With DFT (r2SCAN), we obtain for Nb14S5 (space group Pnma) a G of 88 GPa and a Young's modulus of elasticity of 230 GPa.
Calculations on MgMnN2 (space group R-3m) with DFT (r2SCAN) yield a G of 173 GPa and a Young's modulus of elasticity of 411 GPa.